Simulation summary

| crystal | system | method | remark | thermodynamic charge-state transition energy (+1/-1) measured from the valence band top of amorphous HfO$_2$ [eV] |
|---|---|---|---|---|
| oxygen vacancy with incorporated nitrogen near the interface between amorphous HfO$_2$ and the amorphous SiO$_2$ beneath it | within non-crystalline HfO$_2$, 0.3 Å from interface no. 1 | HSE06 | one site in one model; this method missed its lab check | 1.63 |